Simulation summary

According to PBEsol ΔSCF on r2SCAN+rVV10 geometries, a surface O atom (bonded to H and Si, and to Ga of the adsorbate; 0.1 Å below the adsorbate-free surface's top heavy atom) beside the adsorbed product of the step O-GaMe2* + H2O → O-GaMe(OH)* + CH4 (earlier: GaMe3 binds at O-H and loses Me as CH4) on α-cristobalite SiO2(101) with 4.9 single silanols per nm² (coverage 0.61 per nm²) (remark: its lab check passed, but had no case like this; the product may have lower forms) has an EB(O 1s) (adsorbate-free surface E_vac = 0, calibrated to one experimental line) of 539.44 eV and an O 1s CLS relative to the substrate component of 1.50 eV. At the r2SCAN ΔSCF on r2SCAN+rVV10 geometries level, an O atom (bonded to H and C, and to Al of the surface) of intact adsorbed iPrOH on a-Al₂O₃ (7.2 OH/nm²) (at a coverage of 0.90/nm²) (remark: one small patch, and a learned potential made the glass; the surface is metastable, as it has a lower form) shows an EB(O 1s) (adsorbate-free surface E_vac = 0, calibrated to one experimental line) of 539.45 eV, an O 1s CLS relative to the substrate component of 3.42 eV, a ΔBE_initial(O 1s) vs. substrate peak of 2.61 eV and an O 1s final-state shift vs. the substrate line of 0.81 eV. At the r2SCAN ΔSCF on r2SCAN+rVV10 geometries level, a surface O atom (bonded to Hf, and to Hf of the adsorbate; 0.1 Å above the adsorbate-free surface's top heavy atom) beside the adsorbed product of the step O-H* + O-HfCl3* → (O)2HfCl2* + HCl (earlier: HfCl4 binds at O-H and loses Cl as HCl) on monoclinic HfO₂(1̄11) hydroxylated to 2.3 bridged and 2.3 terminal OH groups/nm² (at a coverage of 0.76/nm²) (remark: its lab check passed, but had no case like this; the product may have lower forms) shows an EB(O 1s) (adsorbate-free surface E_vac = 0, calibrated to one experimental line) of 535.09 eV, an O 1s CLS relative to the substrate component of -0.11 eV, a ΔBE_initial(O 1s) vs. substrate peak of -0.28 eV and an O 1s final-state shift vs. the substrate line of 0.17 eV. At the PBEsol ΔSCF on r2SCAN+rVV10 geometries level, an O atom (bonded to 3 Ru of the surface; one of 3 alike) of reacted O3 (split into 3 × O (on Ru)) on bare Ru(0001) (coverage 0.99 per nm²) (remark: other products may be lower) shows a binding energy of the O 1s photoemission line (zero at the Fermi level, calibrated using one measured line) of 530.49 eV.